Computed values

cubic Mo3Si (Pm-3n), Cr3Si-type structure, in shear on (001) along [110], other stresses relaxed / r2SCAN / shear modulus (at small strain): 119 GPa
cubic NbC (Fm-3m), in shear on (110) along [1-10], other stresses relaxed / r2SCAN / shear modulus (at small strain): 275 GPa
TaAl3 (I4/mmm), D022 structure, in shear on (001) along [110], other stresses relaxed / r2SCAN / shear modulus (at small strain): 117 GPa
hexagonal WC (P-6m2), WC-type structure, in shear on (11-22) along [11-2-3], other stresses relaxed / r2SCAN / shear modulus (at small strain): 332 GPa